Calculated properties

- clean InN(11-20) surface, reaction Ga (adatom) + In (top layer) → Ga (top layer) + In (adatom) (an adatom's exchange into the top layer), lateral cell area of 1.40 nm²: r2SCAN+rVV10 zero-point correction to the activation barrier (from an intermediate) -0.01 eV, ZPE(final state) − ZPE(initial state) 0.02 eV